DD-PBE0 on HSE06 geometries run on GaAs (gallium monoarsenide), defect pair of the gallium vacancy and a substitutional nitrogen impurity at the arsenic site, charge -2, spin 1/2, about C1 symmetry, nucleus: As with 3 Ga at 2.43 to 2.47 Å, 3.52 Å from the atom with the most spin (remark: the isotropic part lacks core polarization) finished: A_iso(⁷⁵As) = 318 MHz, b(⁷⁵As) (anisotropic hf term, A∥ = a + 2b) = 67.4 MHz